compound, space group, theory, average nearest-neighbor distance at the 4-coordinate Nb site [Å]
NbO2F, Cc, rVV10, 1.929